Z phase (CrNNb) by PBEsol+DMFT -> largest lasting moment of a d shell in the paramagnet 0.121 μB, largest instantaneous moment of a d shell 1.913 μB
LaFeIn5 intermetallic [P4/mmm] by PBEsol+DMFT (remark: not the ground state) -> largest lasting moment of a d shell in the paramagnet 1.234 μB, largest instantaneous moment of a d shell 2.069 μB
CrPt6Sb (chromium platinum antimonide) [P4/mmm], neutral Cr antisite on the Sb site, 32-atom simulation cell by PBEsol+DMFT -> largest lasting moment of a d shell in the paramagnet 3.810 μB, largest instantaneous moment of a d shell 3.988 μB
MnGaGe [P4/nmm], Cr substituting for Mn, 1 in 8 by PBEsol+DMFT -> largest lasting moment of a d shell in the paramagnet 1.991 μB, largest instantaneous moment of a d shell 2.607 μB
Mn2AuC (manganese gold carbide) [P6_3/mmc] by PBEsol+DMFT -> largest lasting moment of a d shell in the paramagnet 2.486 μB, largest instantaneous moment of a d shell 2.940 μB
Ni5Cu3In4 [P3m1] by PBEsol+DMFT -> largest lasting moment of a d shell in the paramagnet 0.174 μB, largest instantaneous moment of a d shell 1.001 μB
L12 CrPt3 [Pm-3m] by PBEsol+DMFT -> largest lasting moment of a d shell in the paramagnet 3.513 μB, largest instantaneous moment of a d shell 3.760 μB
TiAl7 intermetallic [Fm-3m] by PBEsol+DMFT -> largest lasting moment of a d shell in the paramagnet 0.260 μB, largest instantaneous moment of a d shell 1.704 μB
cubic perovskite BaNbO3 [Pm-3m], Sb substituting for Nb, 1 in 7 by PBEsol+DMFT -> largest lasting moment of a d shell in the paramagnet 0.166 μB, largest instantaneous moment of a d shell 1.464 μB
VPdS2 (vanadium palladium sulfide) [P-6m2], (11-20) surface plane, film thickness 9.2 Å by PBEsol+DMFT -> largest lasting moment of a d shell in the paramagnet 0.438 μB, largest instantaneous moment of a d shell 1.867 μB, mass enhancement of the quasiparticles 1.323
Fe2Pt [I41/amd] by PBEsol+DMFT -> largest lasting moment of a d shell in the paramagnet 2.218 μB, largest instantaneous moment of a d shell 2.602 μB
K2RuBr6 (potassium ruthenium bromide) [C2/m] by PBEsol+DMFT -> largest lasting moment of a d shell in the paramagnet 1.768 μB, largest instantaneous moment of a d shell 2.157 μB
NbV2Sn2S10 [P-3m1], Bi substituting for Sn, 1 in 6 by PBEsol+DMFT -> largest lasting moment of a d shell in the paramagnet 1.176 μB, largest instantaneous moment of a d shell 2.030 μB
NaLiV2S4 (sodium lithium vanadium sulfide) [P-3m1] by PBEsol+DMFT -> largest lasting moment of a d shell in the paramagnet 0.015 μB, largest instantaneous moment of a d shell 1.824 μB
TiVMo2N4 (titanium vanadium molybdenum nitride) [P3m1] by PBEsol+DMFT -> largest lasting moment of a d shell in the paramagnet 0.484 μB, largest instantaneous moment of a d shell 1.823 μB, mass enhancement of the quasiparticles 1.346
CoNi [P-6m2], (11-20) surface, 4.9 Å film by PBEsol+DMFT -> largest lasting moment of a d shell in the paramagnet 1.669 μB, largest instantaneous moment of a d shell 1.893 μB, mass enhancement of the quasiparticles 3.576